DFT results

At the r²SCAN+rVV10 level, LaC (lanthanum carbide) (I4/mmm) shows a total magnetic moment per atom of 0.47 μB/atom.
At the r2SCAN meta-GGA level, KFe$_8$Sc$_{15}$S$_{32}$ (potassium iron scandium sulfide) (R$\bar{3}$m) (remark: the magnetic order is undecided) shows a total magnetic moment per atom of 0.00 μB/atom.
At the r2SCAN meta-GGA level, niobium diarsenide (NbAs$_2$) (C2/m) shows a total magnetic moment per atom of 0.00 μB/atom.
According to r2SCAN meta-GGA, the Mo-Pd compound MoPd$_2$ (P6$_3$/mmc) has a total magnetic moment per atom of 0.00 μB/atom.
At the r²SCAN+rVV10 level, Cl12Ge4H4NTl3 (P1) shows a total magnetic moment per atom of 0.00 μB/atom.
According to r2SCAN meta-GGA, Ag$_4$As$_6$HgO$_{24}$PbZn$_4$ (C2) has a total magnetic moment per atom of 0.00 μB/atom.
According to r2SCAN meta-GGA, Bi$_2$O$_5$ (bismuth oxide) (C2/c) has a total magnetic moment per atom of 0.00 μB/atom.
According to r2SCAN meta-GGA, the Y-Pd-Cu-Au compound YPd$_4$Cu$_6$Au$_2$ (Immm) has a total magnetic moment per atom of 0.00 μB/atom.
According to r2SCAN meta-GGA, As$_2$O$_9$Si$_3$ (I$\bar{4}$3m) has a total magnetic moment per atom of 0.00 μB/atom.
At the r²SCAN+rVV10 level, F$_4$S$_3$Zn$_5$ (P2$_1$2$_1$2) shows a total magnetic moment per atom of 0.00 μB/atom.
At the r2SCAN meta-GGA level, Cr$_2$WMo$_2$O$_{12}$ (chromium tungsten molybdenum oxide) (Pbcn) shows a total magnetic moment per atom of 0.00 μB/atom.
According to r2SCAN meta-GGA, As$_2$Fe$_{42}$Si$_{13}$W (I4mm) (remark: the magnetic order is undecided) has a total magnetic moment per atom of 1.59 μB/atom.